r²SCAN on r²SCAN+rVV10 geometries gives an F atom (bonded to Ti; F-Ti 1.77 Å) of intact adsorbed TiF4 on bare CoSi2(111), ending in a Si-Co-Si trilayer (coverage 0.91 per nm²) a net Bader charge of the fluorine atom in the ground state of -0.63 e, a QTAIM charge of F in the presence of the core hole, including the hole's charge of 0.02 e and an increase in the adsorbate's Bader electron population with the core hole (an overestimate of the charge transfer) of 0.62.
r²SCAN on r²SCAN+rVV10 geometries predicts that an F atom (bonded to W; one of 6 alike) of intact adsorbed WF6 on a-Al2O3 (7.2 OH/nm²) (areal coverage of 0.90 per square nanometer) (remark: one small patch, and a learned potential made the glass; the surface is metastable, as it has a lower form; a bond of the surface opens; less sure, as electrons probably drifted into a level that the hole pulls down) has a QTAIM charge of F in the presence of the core hole, including the hole's charge of 0.06 e and an increase in the adsorbate's Bader electron population with the core hole (an overestimate of the charge transfer) of 0.20.
r²SCAN on r²SCAN+rVV10 geometries predicts that an F atom (bonded to Mo, and to Ru of the surface; F-Mo 2.10 Å, F-surface Ru 2.19 Å; one of 2 alike) of intact adsorbed MoF6 on bare Ru(0001) (coverage 0.99 per nm²) (remark: at best metastable, as a reacted form is lower) has a net Bader charge of the fluorine atom in the ground state of -0.65 e, a QTAIM charge of F in the presence of the core hole, including the hole's charge of -0.03 e and an increase in the adsorbate's Bader electron population with the core hole (an overestimate of the charge transfer) of 0.59.
r²SCAN on r²SCAN+rVV10 geometries predicts that an F atom (bonded to Ta; F-Ta 1.84 Å) of intact adsorbed TaF5 on pristine Cu(111) (areal coverage of 1.14 per square nanometer) (remark: a charge-transfer final state, so the main line may lie higher) has a QTAIM charge of F in the presence of the core hole, including the hole's charge of 0.03 e and an increase in the adsorbate's Bader electron population with the core hole (an overestimate of the charge transfer) of 0.79.
r²SCAN predicts that F at a vacancy trap on the Sc sublattice of AlSc in Pm-3m (F coordinated by 2 Al and 3 Sc) has a net Bader charge of fluorine of -1.03 e and a Bader atomic volume of fluorine of 11.7 Å^3.
r²SCAN on r²SCAN+rVV10 geometries gives an F atom (in F5W; bonded to W, and to Al of the surface; one of 2 alike) of reacted WF6 (split into F5W (on Al) and F (on Al)) on bare Al(111) (coverage 0.91 per nm²) (remark: other products may be lower) a net Bader charge of the fluorine atom in the ground state of -0.86 e, a QTAIM charge of F in the presence of the core hole, including the hole's charge of -0.11 e, an increase in the adsorbate's Bader electron population with the core hole (an overestimate of the charge transfer) of 0.56 and a range (max − min) of F 1s shifts over like atoms in the initial-state approximation of 0.13 eV.
r²SCAN on r²SCAN+rVV10 geometries predicts that an F atom (bonded to Si of the surface) of reacted BF3 (split into CH3BF2 (with CH3 from the slab, with no bond to the surface) and F (on Si)) on CH3-functionalized a-SiO2 with 4.1 Si-CH3 sites per nm² (areal coverage of 0.69 per square nanometer) (remark: one small patch, and a learned potential made the glass; other products may be lower) has a net Bader charge of the fluorine atom in the ground state of -0.85 e, a QTAIM charge of F in the presence of the core hole, including the hole's charge of -0.02 e and an increase in the adsorbate's Bader electron population with the core hole (an overestimate of the charge transfer) of 0.17.
r²SCAN on r²SCAN+rVV10 geometries predicts that an F atom (bonded to Hf; accepting an H bond from O; one of 3 alike) of intact adsorbed HfF4 on O-terminated TiN(111) (1 ML of O on the sites of the next N layer, with H on one third of the O atoms) (areal coverage of 1.08 per square nanometer) (remark: an idealized termination) has a net Bader charge of the fluorine atom in the ground state of -0.71 e, a QTAIM charge of F in the presence of the core hole, including the hole's charge of 0.02 e and an increase in the adsorbate's Bader electron population with the core hole (an overestimate of the charge transfer) of 0.33.
r²SCAN on r²SCAN+rVV10 geometries predicts that an F atom (bonded to Al and Ru of the surface) of reacted HF (split into F (on Al and Ru) and H (on Ru)) on clean RuAl(110) (areal coverage of 1.00 per square nanometer) (remark: other products may be lower) has a net Bader charge of the fluorine atom in the ground state of -0.83 e, a QTAIM charge of F in the presence of the core hole, including the hole's charge of -0.11 e and an increase in the adsorbate's Bader electron population with the core hole (an overestimate of the charge transfer) of 0.27.
r²SCAN on r²SCAN+rVV10 geometries gives an F atom (bonded to Si of the surface; one of 2 alike) of reacted F2 (split into 2 × F (on Si)) on H–Si(100)(2×1) with one Si–H bond per dimer atom (areal coverage of 0.85 per square nanometer) (remark: other products may be lower) a net Bader charge of the fluorine atom in the ground state of -0.86 e, a QTAIM charge of F in the presence of the core hole, including the hole's charge of -0.05 e and an increase in the adsorbate's Bader electron population with the core hole (an overestimate of the charge transfer) of 0.18.
r²SCAN on r²SCAN+rVV10 geometries gives an F atom (bonded to C; F-C 1.35 Å; one of 2 alike) of intact adsorbed hexafluorobutadiene on clean C54-TiSi2(001) (areal coverage of 0.64 per square nanometer) (remark: the thin slab distorts; the surface is metastable, as it has a lower form; at best metastable, as a reacted form is lower) a net Bader charge of the fluorine atom in the ground state of -0.67 e, a QTAIM charge of F in the presence of the core hole, including the hole's charge of 0.03 e, an increase in the adsorbate's Bader electron population with the core hole (an overestimate of the charge transfer) of 0.58 and a range (max − min) of F 1s shifts over like atoms in the initial-state approximation of 0.14 eV.
r²SCAN on r²SCAN+rVV10 geometries gives an F atom (bonded to Si) of intact adsorbed SiF4 on pristine W(110) (areal coverage of 0.88 per square nanometer) (remark: partly dissociated, with a bond stretched by over 18%; at best metastable, as a reacted form is lower) a net Bader charge of the fluorine atom in the ground state of -0.83 e, a QTAIM charge of F in the presence of the core hole, including the hole's charge of -0.04 e and an increase in the adsorbate's Bader electron population with the core hole (an overestimate of the charge transfer) of 0.59.
r²SCAN on r²SCAN+rVV10 geometries predicts that an F atom (no bond to the surface; accepting an H bond from O) of reacted NF3 (split into FNO (with O from the slab, with no bond to the surface), F (on Ga and Zn) and F (on Ga)) on amorphous InGaZnO4 with 6.9 OH per nm² (coverage 0.86 per nm²) (remark: one small patch, and a learned potential made the glass; the surface is metastable, as it has a lower form; other products may be lower; less sure, as electrons probably drifted into a level that the hole pulls down) has a QTAIM charge of F in the presence of the core hole, including the hole's charge of 0.06 e and an increase in the adsorbate's Bader electron population with the core hole (an overestimate of the charge transfer) of 0.36.
r²SCAN predicts that the F_{C}–F_{i} complex in 4H-CSi (4H polytype, charge +2, on the C site with 4 Si at 1.89 Å, atom: F with 2 Si at 1.76 to 1.77 Å and 1 F at 2.03 Å, part of the defect) has a net Bader charge on F in the ground state of -0.94 e.
r²SCAN on r²SCAN+rVV10 geometries predicts that an F atom (bonded to Xe; accepting an H bond from O) of intact adsorbed XeF2 on amorphous HfO2 with 6.7 OH per nm² (coverage 0.84 per nm²) (remark: one small patch, and a learned potential made the glass; at best metastable, as a reacted form is lower) has a net Bader charge of the fluorine atom in the ground state of -0.59 e.
r²SCAN predicts that Y_{Ca} in CaF2 in Fm-3m (q = +1) has a mean Bader charge on 8 F atoms at 2.3 Å from the defect centre of -0.84 e and a mean Bader charge on 8 Ca atoms at 3.9 Å from the defect centre of 1.69 e.
r²SCAN on r²SCAN+rVV10 geometries predicts that a surface F atom (bonded to 3 Y; 0.3 Å below the surface's top heavy atom; one of 15 alike) of fluorinated (111) face of bixbyite-structured Y2O3 carrying 9.3 fluorine atoms per square nanometer (remark: one of several forms of this termination) has a net Bader charge of the fluorine atom in the ground state of -0.84 e, a QTAIM charge of F in the presence of the core hole, including the hole's charge of -0.04 e and a range (max − min) of F 1s shifts over like atoms in the initial-state approximation of 0.86 eV.
r²SCAN on r²SCAN+rVV10 geometries predicts that an F atom (in F3S; bonded to S; one of 3 alike) of reacted SF6 (split into F3S (on N) and 3 × F (on Al)) on clean AlN(10-10) (areal coverage of 1.08 per square nanometer) (remark: other products may be lower; less sure, as electrons probably drifted into a level that the hole pulls down) has a QTAIM charge of F in the presence of the core hole, including the hole's charge of 0.01 e and an increase in the adsorbate's Bader electron population with the core hole (an overestimate of the charge transfer) of 0.54.
r²SCAN gives F trapped at a vacancy of Ta in TaC in Fm-3m (F next to 5 Ta and 7 C, host C displaced off the lattice sites) a net Bader charge of fluorine of -0.86 e and a Bader atomic volume of fluorine of 10.4 Å^3.
r²SCAN on r²SCAN+rVV10 geometries gives an F atom (bonded to P; one of 12 alike) of gaseous tetrakis(trifluorophosphine)platinum (Pt(PF3)4) (isolated gas-phase molecule) a net Bader charge of the fluorine atom in the ground state of -0.80 e and a QTAIM charge of F in the presence of the core hole, including the hole's charge of -0.02 e.
r²SCAN on r²SCAN+rVV10 geometries gives an F atom (in C2F3O2; bonded to C, and to Zr of the surface) of reacted CF3COOH (split into C2F3O2 (on Zr) and H (on O)) on hydroxylated monoclinic ZrO2(-111), with 4.5 bridging OH per nm² (coverage 0.75 per nm²) (remark: other products may be lower) a net Bader charge of the fluorine atom in the ground state of -0.68 e, a QTAIM charge of F in the presence of the core hole, including the hole's charge of 0.04 e and an increase in the adsorbate's Bader electron population with the core hole (an overestimate of the charge transfer) of 0.10.
r²SCAN on r²SCAN+rVV10 geometries predicts that an F atom (bonded to W, and to Al of the surface; F-W 2.18 Å, F-surface Al 1.80 Å; one of 2 alike) of intact adsorbed WF6 on clean NiAl(110) (areal coverage of 1.08 per square nanometer) (remark: partly dissociated, with a bond stretched by over 18%; may be in another magnetic state; at best metastable, as a reacted form is lower) has a net Bader charge of the fluorine atom in the ground state of -0.82 e, a QTAIM charge of F in the presence of the core hole, including the hole's charge of -0.09 e and an increase in the adsorbate's Bader electron population with the core hole (an overestimate of the charge transfer) of 0.52.
r²SCAN gives interstitial F in Rh in Fm-3m (most stable site, F next to 4 Rh) a net Bader charge of fluorine of -0.64 e and a Bader atomic volume of fluorine of 7.1 Å^3.
r²SCAN gives diffusion of interstitial F in Al2Pt in Fm-3m (at the highest-energy saddle point for 3D diffusion, F coordinated by 3 Al) a net Bader charge of fluorine of -0.95 e and a Bader atomic volume of fluorine of 10.3 Å^3.